DFT results

Calculations on an ordered alloy with As on 1 of 16 Si sites in Si in Fd-3m (neutral Si15As cell of symmetry F-43m, in shear on (111) along [11-2], other stresses relaxed) with r²SCAN yield a length of the most stretched Si–Si bond at 17.5% shear strain of 2.374 angstrom, a length of the most stretched Si–Si bond at 21% shear strain of 2.383 angstrom, a length of the most stretched Si–Si bond at 24.5% shear strain of 2.392 angstrom, a length of the most stretched Si–Si bond at 28% shear strain of 2.400 angstrom, a length of the most stretched Si–Si bond at 31.5% shear strain of 2.408 angstrom and a length of the most stretched Si–Si bond at 35% shear strain of 2.417 angstrom.
With r²SCAN, we obtain for CoSi2 in Fm-3m (fluorite-type structure, under a constant hydrostatic pressure of 8 GPa, in tension along [111], other stresses relaxed, stress and strain counted from the hydrostatic state) a bond length d of the most stretched Si–Si pair at a tensile strain of 9.4% of 2.822 angstrom.